First-principles data

- rhombohedral CuAg$_{3}$O$_{2}$ (space group R$\bar{3}$m): PBE E$_{f}$ -0.21 eV per atom
- (10$\bar{1}$0)-oriented trigonal Al$_{5}$InSb$_{6}$ surface (space group P31m), 6.5 Å film: LDA average nearest-neighbor distance 2.648 Å, film thickness (nucleus to nucleus) 5.059 Å, minimum distance between any two atoms 2.614 Å
- Ga2Al2PAs3 (space group P-4m2), under +0.5% of biaxial strain in the (001) plane (on the ordered crystal's own axes): PBEsol computed largest energy gap near the Fermi level 1.110 eV, computed energy separation between the highest filled and lowest empty states 1.110 eV
- (0 1 0)-oriented orthorhombic Fe$_{2}$Ni surface (space group Immm), 6.8 Å film: PBEsol average nearest-neighbor distance 2.428 Å, film thickness (nucleus to nucleus) 5.022 Å, minimum distance between any two atoms 2.417 Å
- In5GaN3As3 (space group P31m), Ge substituting for In (3-fold site), 6.67% Ge: LDA unit-cell parameter a 6.499 Å, c 6.483 Å, avg. dopant–NN distance (3 neighbors) 2.467 Å, volume change per atom -0.267 %
- SnPt$_{2}$S$_{2}$Te$_{2}$Se$_{2}$, atomically thin sheet: HSE06 computed bandgap 1.93 eV
- (1 0 0)-oriented tetragonal ordered AgIn$_{0.5}$Ga$_{0.5}$Se$_{2}$ surface (space group I$\bar{4}$), 12.0 Å film: PBE+D3 conduction band minimum below the vacuum level 5.03 eV
- rhombohedral MnBi$_{2}$Te$_{4}$ (space group R$\bar{3}$m), atomically thin sheet, 1 layer: TPSS total magnetic moment per atom 0.71 Bohr magnetons per atom
- (1 0 0)-oriented tetragonal ordered Ga$_{0.8}$Al$_{0.2}$P surface (space group I$\bar{4}$), 13.1 Å film: PBE+D3 ionization energy 4.55 eV
- tetragonal ordered AlP$_{0.5}$As$_{0.5}$ (space group P$\bar{4}$m2), substitutional N impurity at the P site (NP), 1 in 8: LAK computed largest energy gap near the Fermi level 1.816 eV, computed energy separation between the highest filled and lowest empty states 1.816 eV
- MoRe3S4Te4 (space group R3m), Cl substituting for S (next to 3 Re), 1 in 8: r2SCAN substitution energy E$_{sub}$ 1.36 eV
- CuAu-ordered Ga$_{0.5}$Al$_{0.5}$As (space group P$\bar{4}$m2): PBE unit-cell parameter a 4.071 Å, c 5.742 Å
- (10$\bar{1}$0)-oriented hexagonal CaGa$_{2}$ surface (space group P6$_{3}$/mmc), 3.9 Å film: PBE work function 3.35 eV
- (0 0 1)-oriented MnP-type zirconium monotelluride surface, 10.6 Å film: PBE density of states within about 0.2 eV of the Fermi energy 0.904 states/eV per atom
- (11$\bar{2}$0)-oriented rhombohedral ordered CdS$_{0.5}$Te$_{0.5}$ surface (space group R3m), 6.7 Å film: PBE0@PBE ionization energy 6.43 eV
- (0001)-oriented hexagonal Cu$_{3}$Sn surface (space group P6$_{3}$/mmc), 10.8 Å film: r2SCAN+D3(BJ) density of states within about 0.2 eV of the Fermi energy 0.382 states/eV per atom
- hexagonal MoN (molybdenum mononitride) (space group P6$_{3}$/mmc), substitutional S impurity at the N site (SN), 1 in 16: PBEsol unit-cell parameter a 2.861 Å, c 11.40 Å, avg. dopant–NN distance (6 neighbors) 2.295 Å, volume change per atom 2.794 %
- bcc vanadium: r2SCAN density of states within about 0.4 eV of the Fermi energy 1.555 states/eV per atom, unscreened plasma energy averaged over polarisation directions 8.179 eV, product of resistivity and electron mean free path, averaged over directions 3.549 10⁻¹⁶ Ω m²; vs experimental value: plasma energy 5.29 eV (from infrared Drude fit, optical)
- monoclinic ordered Sn$_{0.5}$Ge$_{1.5}$SiN$_{4}$ (space group Pm), substitutional Sb impurity at the Ge site (SbGe) (site 1 of 3), 1 in 6: optB86b-vdW computed largest energy gap near the Fermi level 1.304 eV, computed energy separation between the highest filled and lowest empty states 0.000 eV
- trigonal ordered In$_{0.5}$Ga$_{0.5}$Se$_{0.5}$Te$_{0.5}$ (space group P3m1), atomically thin sheet, 3 layers: PBE+D3(BJ) computed E$_{g}$ (direct) 0.875 eV
- TaVH (space group Cm), (010) surface, 8.0 Å film: WC work function 3.23 eV
- rhombohedral ordered YSc$_{0.5}$Ga$_{0.5}$N$_{2}$ (space group R3m), substitutional Cd impurity at the Ga site (CdGa), 1 in 4: PET-OMat-S (machine-learned potential) substitution energy E$_{sub}$ 1.80 eV
- tetragonal AuCl (gold(I) chloride) (space group I4$_{1}$/amd): r2SCAN ⟨ε$_{∞}$⟩ 4.780, long-wavelength refractive index n$_{∞}$ averaged over polarisation directions 2.186
- monoclinic Ga$_{5}$Al$_{2}$As$_{7}$ (space group Cm), neutral interstitial As (As$_{i}$), 42-atom cell: PBEsol (remark: doubtful) net magnetic moment of the simulation cell (spin only) 0.334 μB, maximum spin magnetic moment on a single atom 0.052 μB
- monoclinic ordered Mg$_{0.5}$Cd$_{0.5}$Cl$_{2}$ (space group C2/m), atomically thin sheet, 1 layer: HSE06 ionization energy 8.87 eV
- anatase-type tin dioxide, substitutional P impurity at the O site (PO), 1 in 20: vdW-DF-cx net magnetic moment of the simulation cell (spin only) 1 μB, maximum spin magnetic moment on a single atom 0.793 μB
- trigonal SnPtSe$_{4}$ (space group P$\bar{3}$m1), neutral Sn on the Se site (SnSe) (next to 3 Sn), 24-atom cell: optB88-vdW density of states within about 0.4 eV of the Fermi energy 0.292 states/eV per atom
- MgGeO3 (space group R32), neutral Ge vacancy, 40-atom cell, from the pure elements: r2SCAN (remark: doubtful: it includes the strain energy of another functional's geometry) E$_{form}$ 10.84 eV
- InScGa2O6 (space group R3): PBEsol E$_{f}$ -2.24 eV per atom
- CrFe3 (space group Fm-3m): r2SCAN (remark: doubtful) density of states within about 0.4 eV of the Fermi energy 0.824 states/eV per atom, spin polarization near E$_{F}$ 10.39 %, maximum spin magnetic moment on a single atom 2.652 μB
- CrTiHfN3 (space group Imm2): PBE unit-cell parameter a 3.072 Å, b-axis lattice constant 4.366 Å, c 9.132 Å
- HfTiSi2 (space group P21/m): PBE unit-cell parameter a 5.149 Å, b-axis lattice constant 3.719 Å, c 6.760 Å, crystallographic density D$_{x}$ 7.250 g/cm3, average nearest-neighbor distance 2.541 Å, conventional-cell β 90.95 °